We ran rev-vdW-DF2 on an ordered monolayer of the phosphonic acid C4H11O3P (R-PO(OH)2 → RPO3H* + ½ H2, R = butyl) on adsorbate-free θ-phase TaN(0001) with Ta as the top layer (remark: this kind of calculation missed its lab check; at one density or more, a head's P has sunk onto the metal, so it's no plain phosphonate; at one density or more, a proton has passed between the heads, so the equation gives their average form; at one density or more, a packing that reacted further is lower, so the layer may not last) and found that its surface density that minimises the energy per adsorbed molecule (3.36, 3.84 and 4.48 compared) is 3.84 molecules/nm².
We ran r2SCAN+rVV10 on rev-vdW-DF2 geometries on an ordered monolayer of the sulfonic acid C8H18O3S (R-SO3H → RSO3* + H*, R = octyl, H* on a surface anion) on bare β-Ga2O3(010) (remark: this kind of calculation missed its lab check) and found that its surface density that minimises the energy per adsorbed molecule (1.46, 2.91 and 4.37 compared) is 1.46 molecules/nm².
We ran r2SCAN+rVV10 on rev-vdW-DF2 geometries on an ordered monolayer of the thiol C12H23F3S (R-SH → RS* + ½ H2, R = 12,12,12-trifluorododecyl) on clean aluminum (111) surface (remark: this kind of calculation missed its lab check) and found that its surface density that minimises the energy per adsorbed molecule (3.63, 4.15 and 4.84 compared) is 3.63 molecules/nm².
We ran r2SCAN+rVV10 on rev-vdW-DF2 geometries on an ordered monolayer of the thiol C11H25NS (R-SH → RS* + ½ H2, R = 11-aminoundecyl) on clean tantalum (110) surface (remark: this kind of calculation missed its lab check) and found that its surface density that minimises the energy per adsorbed molecule (3.72, 4.35 and 5.21 compared) is 3.72 molecules/nm².
When an ordered monolayer of the thiol C7H8S (R-SH → RS* + ½ H2, R = benzyl) on bare RuAl(110) is calculated with rev-vdW-DF2 (remark: this kind of calculation missed its lab check; r2SCAN+rVV10's magnetism here may be an artefact; at one density or more, a ring has leant over, and binds through its carbons), the preferred areal density based on per-molecule energy (3.19 versus 3.99) is 3.19 molecules/nm².
We ran BEEF-vdW on rev-vdW-DF2 geometries on an ordered monolayer of the silanetriol C6H7F9O3Si (O-H* + R-Si(OH)3 → O-Si(OH)2R* + H2O, R = 1H,1H,2H,2H-perfluorohexyl) on OH-terminated 4H-SiC(0001), one OH per outermost Si atom (remark: this kind of calculation missed its lab check; on the hexagonally stacked one of this polytype's two terraces; the silanes aren't cross-linked) and found that its surface density that minimises the energy per adsorbed molecule (2.44, 3.05 and 3.49 compared) is 3.05 molecules/nm².